First-principles data

Ag2Cu4Al (R3m), Cu-site Ni (site 3 of 4), 6.25% Ni doping; DFT-PBEsol; lattice parameter a 2.724 angstrom; c lattice constant 44.20 angstrom; avg. dopant–NN distance (12 neighbors) 2.652 angstrom; relative change in volume per atom -0.319 %
SrPb3Ge2Se8 (C2); DFT-r2SCAN; heat of formation -0.77 eV per atom
Mg3TiZn8 (P3m1), Mg-site Cd (next to 4 Mg and 12 Zn), 1 of 9 replaced; MS1 (remark: doubtful: it includes the strain energy of another functional's geometry); substitution energy 0.34 eV
Sr2Rh3Sb4 (Fmmm), (001) surface, 6.6 Å film; HSEsol; mean density of states in a window of roughly ±0.2 eV centred on EF 0.523 states/eV per atom
CoPt3 (Pm-3m), Ti substituting for Co, 1 in 8; DFT-HSE06; substitution energy -2.66 eV
SrAu2Sn2 (P4/nmm), (100)-oriented surface, 9.3 Å thin film; DFT-PBEsol (remark: doubtful); mean density of states in a window of roughly ±0.2 eV centred on EF 0.527 states/eV per atom
AuCu6Sn5 (P-6m2), Cu-site Pt (site 1 of 3), 1 of 18 replaced; MACE-MPA-0 (machine-learned potential); substitution energy -1.27 eV
MoFe2Al (Fm-3m), Mo-site Cr, 1 of 8 replaced; DFT-PBEsol (remark: not the ground state); lattice parameter a 5.760 angstrom; avg. dopant–NN distance (8 neighbors) 2.485 angstrom; relative change in volume per atom -1.066 %